Compound & Space group & Case & Theory & Remark & Result \\
\hline
Ba2MgAu6Si & R-3m & - & HSE & doubtful: it includes the strain energy of another functional's geometry & formation enthalpy -0.52 eV atom⁻¹ \\
Zr$_{3}$NbCu$_{2}$ & P4/mmm, no. 123 & (1 0 1)-oriented surface, slab thickness = 9.3 Å & HSE & - & N(E) within ~0.2 eV of E$_{F}$ 0.718 states/eV per atom \\
CeSi$_{2}$ & I4$_{1}$/amd, no. 141 & (1 1 0)-oriented surface, slab thickness = 8.6 Å & r²SCAN+SOC & - & work function 3.66 eV \\
V$_{2}$Rh$_{3}$ & Immm, no. 71 & (1 1 0)-oriented surface, slab thickness = 8.6 Å & r²SCAN+SOC & - & N(E) within ~0.2 eV of E$_{F}$ 1.110 states/eV per atom \\
HfZr3Nb & P-1 & - & SevenNet-l3i5 (machine-learned potential) & - & polycrystalline shear modulus in the Voigt-Reuss-Hill approximation 15.64 GPa; VRH-averaged elastic modulus E 44.40 GPa; polycrystalline Poisson's ratio ν (Hill average) 0.419; longitudinal wave speed c$_{L}$ in a polycrystal 3.729 km s⁻¹; transverse sound velocity v$_{t}$ of the polycrystalline aggregate 1.391 km s⁻¹; Debye temperature from elastic constants 166.8 K \\
Sr3Mn2O7 & I4/mmm & - & r²SCAN+rVV10 & not the ground state & max. atomic spin moment m$_{s}$ 2.556 μ_B \\
KCaClBr$_{2}$ & Cmcm, no. 63 & (1 1 0)-oriented surface, slab thickness = 12.1 Å & r²SCAN+D3(BJ)-ATM & - & VBM depth below vacuum 6.77 eV \\
ordered Hf$_{0.8}$Zr$_{0.2}$SeTe & P3m1, no. 156 & - & rev-vdW-DF2 & - & N(E) within ~0.4 eV of E$_{F}$ 0.266 states/eV per atom \\